Computed values

Task: estimate the B3LYP-D4/C-PCM result for the first transition state in the aqueous cleavage of the Ge-Ge bond of Ge(OH)3-GeH3 (a cluster model of germanium) by NH2O⁻ (3 further explicit waters, etchant at 1 mol/L, associative path; at this point: Ge-O forms).
Answer: Ge-Ge distance (bond to the leaving group) 2.431 Å, magnitude of the imaginary frequency 58 cm-1, Ge-O distance (forming bond) 2.820 Å and angle between the forming bond and the bond to the leaving group 79 degrees

Q: What does B3LYP-D4/C-PCM give for the first transition state in the aqueous oxidation of the Ge-Ge bond of Ge(OH)F2-GeH3 (a cluster model of germanium) by H2O2 (3 further explicit waters, etchant at 1 mol/L, multistep oxidation; at this point: Ge-O forms, Ge-Ge breaks and 2 H transfers)?
A: The Ge-Ge distance (bond to the leaving group) is 2.902 Å and the magnitude of the imaginary frequency is 404 cm-1.

Task: estimate the B3LYP-D4/C-PCM result for the transition state in the aqueous oxidation of the Ge-Ge bond of GeH2(GeH3)-GeH3 (a cluster model of germanium) by H2O2 (no further explicit waters, etchant at 1 mol/L, one-step oxidation; at this point: 2 Ge-O bonds form, Ge-Ge breaks, O-O breaks and H transfer) (remark: a closed shell was kept, though an open one is lower).
Answer: Ge-Ge distance (bond to the leaving group) 2.646 Å, magnitude of the imaginary frequency 511 cm-1, Ge-O distance (forming bond) 2.343 Å and angle between the forming bond and the bond to the leaving group 56 degrees

Task: estimate the B3LYP-D4/C-PCM result for the intermediate in the aqueous cleavage of the Ge-Ge bond of Ge(GeH3)2(OH)-GeH3 (a cluster model of germanium) by HF2⁻ with NH4⁺ (3 further explicit waters, etchant at 1 mol/L, its parts already together, direct path with no adduct; at this point: with the bond broken and a new group on the center).
Answer: Ge-Ge distance (bond to the leaving group) 4.344 Å, Ge-F distance (new bond) 1.864 Å and angle between the new bond and the bond to the leaving group 95 degrees

Task: estimate the B3LYP-D4/C-PCM result for the second transition state in the aqueous cleavage of the Ge-Ge bond of Ge(SiH3)2(OH)-GeH3 (a cluster model of SiGe) by OH⁻ (3 further explicit waters, etchant at 1 mol/L, associative path; at this point: Ge-Ge breaks).
Answer: Ge-Ge distance (bond to the leaving group) 3.683 Å and magnitude of the imaginary frequency 59 cm-1